First-principles data

According to PBEsol on rescaled r²SCAN geometries, (0001) cleavage through a layer of interstitial F in Ru (space group P6_3/mmc) (Γ_F = 3.95 nm⁻² (1 per 4 primitive 2D cells), cell charge q = 0, cleaved between atomic planes spaced by 2.13 Å) (remark: not checked against measurements) has a change in unrelaxed cleavage energy per F atom with respect to the pristine crystal of -4.07 eV, a rigid-block cohesive strength estimated at the separation of maximum traction in r2SCAN of 26.9 GPa and a relative change in maximum cleavage stress with respect to the pristine crystal, estimated at the separation where the r²SCAN traction peaks of -36.0 %.